{"formula": "zinc-blende gallium arsenide", "case": "Se-H pair (Se(As)–H(i)), charge +1, spin 1/2, about C3v symmetry, nucleus: As with 4 Ga at 2.44 to 2.45 Å, 8.56 Å from the atom with the most spin, mean of 3 alike", "xc": "DD-PBE0 on HSE06 geometries", "remark": "this charge is never the stable one", "quadrupole coupling constant e²qQ/h of ⁷⁵As [MHz]": -6.57, "integrated spin magnetization in the atom's Voronoi volume [electrons]": 0.013}